DFT results

At the r2SCAN+rVV10 level, CoTe2 (cobalt ditelluride) in P6_3mc shows a magnetization M of 0.0 μB per atom.
At the DFT (r2SCAN) level, Sc5Sn2Sb in I4/mcm shows a magnetization M of 0.3 μB per atom.
According to DFT (r2SCAN), Eu2ZnCoO2S2 in P3m1 has a magnetization M of 1.4 μB per atom.
According to r2SCAN+U, Mn3O2F6 in P-1 has a magnetization M of 1.0 μB per atom.
According to DFT (r2SCAN), Sc3MnIr4 in P4/mmm has a magnetization M of 0.0 μB per atom.
At the DFT (r2SCAN) level, Li6CuO4 in P42/nmc shows a magnetization M of 0.1 μB per atom.
At the r2SCAN+rVV10 level, Y5Rh2Te2 in Cmce shows a magnetization M of 0.1 μB per atom.
According to DFT (r2SCAN), ScTi2P in Cmcm has a magnetization M of 0.4 μB per atom.
According to DFT (r2SCAN), VFeGe in Ima2 has a magnetization M of 0.0 μB per atom.
According to r2SCAN+rVV10, GdO(IO3) in Pca21 has a magnetization M of 0.0 μB per atom.
At the r2SCAN+U level, CaFe3Si2O8(OH) in P21/c shows a magnetization M of 0.0 μB per atom.
At the DFT (r2SCAN) level, MnFeGe in Pnma shows a magnetization M of 1.8 μB per atom.